- gas-phase reaction Hf(iBu)(OMe)3 → HfH(OMe)3 + Me2C=CH2: transition-state theory on r²SCAN-D4//PBE0-D3(BJ) (remark: not checked against measurements) log10 k_uni (s⁻¹) in the high-pressure limit at 200 °C -0.7, log10 k_uni (s⁻¹) in the high-pressure limit at 300 °C 1.8, log10 k_uni (s⁻¹) in the high-pressure limit at 400 °C 3.5
- the gas-phase reaction SiH3(NMe2) → SiH2 + HNMe2: transition-state theory on CCSD(T)//PBE0-D3(BJ) (remark: not checked against measurements) log10 k_uni (s⁻¹) in the high-pressure limit at 200 °C -17.4, log10 k_uni (s⁻¹) in the high-pressure limit at 300 °C -12.0, log10 k_uni (s⁻¹) in the high-pressure limit at 400 °C -8.2